Computed values

HfK2Se4Sn (Imma) by rSCAN (remark: doubtful: it includes the strain energy of another functional's geometry) -> heat of formation -1.25 eV atom⁻¹